Simulation summary

Bis(cyclopentadienyl)ruthenium adsorbed on methylated amorphous SiO2 with 2.8 Si-CH3/nm² and 1.4 OH/nm² (model of SiOCH) (1.45 nm² surface unit cell, gas-phase pressure of 10 Pa) was studied in transition-state theory on ωB97M-V//r²SCAN+rVV10 (remark: not checked against measurements; one patch of a glass that a learned potential made; the slab may have a lower form), where its log₁₀ of the equilibrium fractional surface coverage of the undissociated molecule at 250 °C, reactions excluded equals -5.7.